Simulation summary

| Formula | Space group | Case | Theory | Result |
|---|---|---|---|---|
| ReTeCl | #2 | - | r2SCAN+rVV10 | cell volume per atom 25.7 Å^3/atom |
| EuIrGe2 | #63 | - | r2SCAN | magnetization M 0.00 μB/atom |
| K2SnBr6 | #14 | - | HSE06 | computed VBM–CBM gap 2.56 eV |
| V4IrPtB4 | #71 | - | r2SCAN | ΔHf -0.73 eV/atom |
| LiCo6Ge4P2 | #191 | - | PBE | cell volume per atom 12.5 Å^3/atom |
| VMoCl6 | #22 | - | r2SCAN+U+rVV10 | magnetization M 0.00 μB/atom |
| Zr2Sn2Se5S | Pmn21 | - | HSE06+D3 | computed direct gap Eg^dir 1.08 eV; density ρ 5.64 g/cc; decomposition energy (negative if stable) 27 meV per atom |
| Ba2Pt4Si | #160 | - | r2SCAN | ΔHf -0.93 eV/atom |
| NaFe2CuAs2 | #129 | - | r2SCAN | density ρ 6.00 g/cc; E_coh 3.53 eV/atom; DOS at the Fermi level 0.36 per eV per atom |
| RbPF6 | #36 | - | r2SCAN | magnetization M 0.00 μB/atom |
| BeSiO3 | #39 | gap: G0W0, wavelength: 160, thickness: 500 | r2SCAN with independent particles and G0W0's gap | polarization-dependent absorption edge shift 0.15 eV; α at λ = 160 nm 0.00 per μm; IPA optical dielectric constant 2.31; Abbe number (νd) 121.3 |
| Tl3InF6 | #225 | - | HSE06 | magnetization M 0.00 μB/atom |
| LaRh2H4 | #88 | - | r2SCAN | ΔHf -0.42 eV/atom |
| BaMgSi2O6 | #87 | - | r2SCAN | density ρ 3.70 g/cc; decomposition energy (negative if stable) 94 meV per atom; E_coh 6.08 eV/atom |
| Ag3VO4 | #161 | - | r2SCAN | magnetization M 0.00 μB/atom |
| Ca3La2W2O12 | #148 | - | PBE | magnetization M 0.00 μB/atom |